First-principles data

When a Zn atom (bonded to 4 O at 1.91 to 2.15 Å) in non-crystalline Ga-Zn oxide of metal composition Ga:Zn = 1:1 (quenched, defect-free, sample ID 3) is calculated with r²SCAN with semicore states (remark: such values missed their lab check; a learned potential made the glass), the C_Q (e²qQ/h) of ⁶⁷Zn is 27.9 MHz. We ran HSE06 on r²SCAN geometries on a Zn atom (bonded to 4 O; 2.56 Å from the defect) at interstitial H (charge -1; as a hydroxyl; nearest metals Zn at 2.4 Å, Zn at 2.6 Å, Zn at 2.7 Å, Zn at 2.7 Å and Zn at 2.7 Å) in non-crystalline Ga-Zn oxide of metal composition Ga:Zn = 1:5 (remark: such values missed their lab check; a learned potential made the glass; metals trap two of the electrons, and in HSE06 such forms are almost never as stable as charge +1; includes a lasting rearrangement of the glass) and found that its C_Q (e²qQ/h) of ⁶⁷Zn is 22.6 MHz. We ran HSE06 on r²SCAN geometries on a Zn atom (bonded to 4 O; 3.54 Å from the defect) at interstitial H (charge +1; as a hydroxyl; nearest metals Ga at 2.4 Å, Zn at 2.5 Å, Zn at 2.6 Å, Zn at 2.8 Å and Ga at 2.9 Å) in non-crystalline Ga-Zn oxide of metal composition Ga:Zn = 1:2 (remark: such values missed their lab check; a learned potential made the glass; includes a lasting rearrangement of the glass; the sign means little, as η is near 1) and found that its C_Q (e²qQ/h) of ⁶⁷Zn is -16.1 MHz. When a Zn atom (bonded to 4 O; 2.63 Å from the defect) at an O vacancy with one H 3.5 Å away (charge -1; as H on metal; the missing O was bonded to 1 In and 3 Zn; the metals nearest to the vacant site are In at 1.6 Å, Zn at 1.9 Å, Zn at 2.6 Å, Zn at 2.6 Å and Zn at 3.0 Å) in non-crystalline In-Zn oxide of metal composition In:Zn = 1:5 is calculated with HSE06 on r²SCAN geometries (remark: such values missed their lab check; a learned potential made the glass; metals trap two of the electrons, and in HSE06 such forms are almost never as stable as charge +1; includes a lasting rearrangement of the glass), the C_Q (e²qQ/h) of ⁶⁷Zn is 23.7 MHz. When a Zn atom (bonded to 4 O at 1.90 to 2.06 Å) in amorphous oxide with a metal composition of In:Ga:Zn = 2:1:3 (quenched, defect-free, sample ID 3) is calculated with r²SCAN with semicore states (remark: such values missed their lab check; a learned potential made the glass), the C_Q (e²qQ/h) of ⁶⁷Zn is 39.4 MHz.